First-principles data

Task: estimate the HSE06 result for the P interstitial (Pᵢ) in 2H-aluminum nitride (charge -1).
Answer: distance from P to N (the nearest N) 1.71 Å, stretching force constant between P and N (the nearest N) 23.9 eV/Å², distance from P to Al (the nearest Al) 2.14 Å, stretching force constant between P and Al (the nearest Al) 17.0 eV/Å², distance from P to Al (the 2nd nearest Al) 2.15 Å and stretching force constant between P and Al (the 2nd nearest Al) 15.3 eV/Å²